Task: estimate the PBEsol (partly with r²SCAN force constants) + T-matrix and Boltzmann transport result for the point defect H_{C} in cubic carbon (space group Fd3̄m, #227) (q = -1, spin moment 2 μB, H relaxed off-site, defect density 1e20 cm⁻³, T = 300 K, RTA without phonon-carrier scattering) (remark: the same calculation in r2SCAN missed its lab check on dopants that give free carriers; leaves out scattering by the defect's spin or reorientation; from a small supercell, whose images affect the defect strongly).
Answer: frequency below which phonons contribute 50% of κL 6.6 THz and mean free path below which phonons carry 50% of the heat 1100 nm

Task: estimate the r²SCAN + T-matrix and Boltzmann transport result for the point defect Mgᵢ in 2H-aluminum nitride (defect charge +2, conc. 1E20 cm-3, temp. 300 K, relaxation-time approx., w/o free-carrier scattering) (remark: this method missed its lab check on dopants that give free carriers; the defect's scattering is probably a little low).
Answer: frequency below which phonons contribute 50% of κL 3.4 THz and mean free path below which phonons carry 50% of the heat 660 nm

Task: estimate the r²SCAN + T-matrix and Boltzmann transport result for Zr on Si's site in 4H-SiC (space group P63mc) (4H polytype, quasi-cubic (k) Si site, neutral, 1e20 defects/cm³, 300 K, relaxation-time approximation) (remark: this method missed its lab check).
Answer: frequency below which phonons contribute 50% of κL 2.6 THz and mean free path below which phonons carry 50% of the heat 1300 nm